DFT results

When the CHCNCH/Ir(111) adsorption system is calculated with rev-vdW-DF2, the minimum bond length from adsorbed-species carbon to surface iridium is 2.01 Å, the adsorbate C–H bond length is 1.10 Å, the carbon–carbon bond length in the adsorbate is 1.41 Å and the longest C-N bond length in the adsorbate is 1.38 Å.